Simulation summary

[ωB97M-V without VV10//ωB97X-D3(BJ)] gaseous Mo(C6H6)(CO)2, name: (benzene)dicarbonylmolybdenum (remark: not checked against measurements): static isotropic electronic polarizability α_iso = 20.5 Å^3
[RPBE//rev-vdW-DF2] *CHCHCO → *CCHCO + *H over Ru(0001): E_TS − E_IS, with the adsorbed reactant as initial state = 0.40 eV
[a mean-field microkinetic model on optB88-vdW//rev-vdW-DF2 (worse than guessing on published processes)] thermal ALD of CoSi2 on Si-terminated CoSi2(111) from Co(EtCp)2, then Si2Cl6, then H2, doses: 10 Pa for 2 s then 100 Pa for 10 s then 100 Pa for 10 s, with 5 s purges (remark: this model missed its lab check; growth from the precursor alone may be false; the model has no sink for the precursor's carbon, so any that stays limits growth; unlimited, CVD-like growth from an endless supply of gas, off the film's composition, with solid C favoured; not yet steady): net growth per cycle of cobalt at a deposition temperature of 300 °C = 0.17 atoms/nm², net growth per cycle of silicon at a deposition temperature of 300 °C = 0.18 atoms/nm²
[optB88-vdW//rev-vdW-DF2] SiBrN(CH3)2/C54-TiSi2(111) (Si-terminated) (remark: the same calculation in rev-vdW-DF2 missed its lab check): formation energy with respect to gaseous CH4, NH3, SiH4, HBr and H2 = -0.26 eV